Computed values

Crystal & Case & Functional & Hirshfeld charge on the Cu atom [e] & Hirshfeld charge on the acetylacetonato ligand [e] & Hirshfeld charge on the trimethylamine ligand [e] \\
\hline
gaseous Cu(acac)(NMe3) & name: (acetylacetonato)(trimethylamine)copper & ωB97X-D3(BJ) & 0.30 & -0.48 & 0.18 \\